DFT results

r²SCAN predicts that Sc8RhPt2 (space group #12) has an ε′(633 nm) of 0.20 and an imaginary relative permittivity (2nk) at 633 nm of 17. r²SCAN predicts that Ba2NiAgZn6 (space group Fm-3m) has an ε′(633 nm) of 5.5 and an imaginary relative permittivity (2nk) at 633 nm of 28. r²SCAN gives HfRhPt (space group #194) an ε′(633 nm) of 15 and an imaginary relative permittivity (2nk) at 633 nm of 25. r²SCAN predicts that CaAuSi (space group #62) has an ε′(633 nm) of 6.1 and an imaginary relative permittivity (2nk) at 633 nm of 12. r²SCAN+rVV10 predicts that BaPdAgSb2 (space group #129) has an ε′(633 nm) of -1.8 and an imaginary relative permittivity (2nk) at 633 nm of 6.1. r²SCAN predicts that Hf2Ni2Ga (space group #127) has an ε′(633 nm) of 1.3 and an imaginary relative permittivity (2nk) at 633 nm of 19. r²SCAN gives IrPd2Pt9 (space group P4/mmm) an ε′(633 nm) of -25 and an imaginary relative permittivity (2nk) at 633 nm of 23. r²SCAN gives Rh2In5 (space group #12) an ε′(633 nm) of -2.5 and an imaginary relative permittivity (2nk) at 633 nm of 21.